DFT results

| compound | space group | case | functional | remark | result |
|---|---|---|---|---|---|
| Cu1 Pd2 Sn4 | R-3m | -1.6% (10-10) biaxial strain | DFT (r2SCAN) | - | strain component in the direction normal to (10-10) 1.980 % |
| Gd3 Rb2 S6 Tl1 | C2/m | - | PBEsol+U+SOC | - | largest local spin magnetic moment μ_spin 6.828 μB; largest magnitude of the atomic orbital moment μ_L 0.007 μB |
| VRh3Ga2 | P4/mmm | - | PET-OMat-S (machine-learned potential) | without LO-TO splitting | maximum zone-center phonon frequency (no LO-TO splitting) 273 cm^-1 |
| Ba3 P2 Se8 | R-3m | - | r2SCAN+D3(BJ)-ATM | - | heat of formation -1.24 eV/atom |
| F6 Mg1 Si1 | Fm-3m | - | DFT (PBEsol) | without LO-TO splitting | maximum zone-center phonon frequency (no LO-TO splitting) 734 cm^-1 |
| NiAs-type IrSn | P63/mmc | - | DFT (PBEsol) | - | B_0 175 GPa |
| Ge2 Hf1 Ni2 Ti1 | R3m | - | DFT (r2SCAN) | - | volume per atom 15.6 Å³/atom |
| S1 Se7 Ti1 Zr3 | P3m1 | - | PBEsol+DMFT | - | max. long-lived d moment (PM state) 0.000 μB; maximum instantaneous local moment of a d shell 1.438 μB |
| Ag1 Cl3 Mg1 | P-31m | +2.4% biaxial strain in (11-20), no Poisson relaxation | hybrid DFT (HSE06) | - | calculated band-gap energy 4.55 eV |
| Cd2 Pb2 S1 Se3 | R3m | - | LAK | doubtful: it includes the strain energy of another functional's geometry | heat of formation -0.67 eV/atom |
| Au1 Li1 Zr1 | I4mm | - | DFT (PBEsol) | without LO-TO splitting | maximum zone-center phonon frequency (no LO-TO splitting) 421 cm^-1 |
| Ni1 Si2 Zr2 | P4/mbm | - | DFT (PBEsol) | - | heat of formation -0.89 eV/atom |
| S5 Te1 Zr3 | P3m1 | - | DFT (LDA) | - | electronic DOS in a window of about ±0.2 eV centered on the Fermi energy 0.211 states/eV per atom |
| Cu2 S3 Si1 | Cmc2_1 | - | DFT (r2SCAN) | - | frequency of the lowest Γ-point optical mode (negative values denote imaginary frequencies) 68.89 cm^-1 |
| Mg1 Rh1 Sc1 | P-62m | - | DFT (r2SCAN) | - | ρ_ph(300 K) in the ab plane 49.65 μΩ-cm; phonon contribution to the c-axis resistivity at 300 K 47.23 μΩ-cm; EPC constant λ 0.505; electronic MFP λ_e (T = 300 K) 3.828 nm |
| Ga2 Ni3 Y1 | Cmmm | - | DFT (LDA) | - | electronic DOS in a window of about ±0.2 eV centered on the Fermi energy 0.765 states/eV per atom |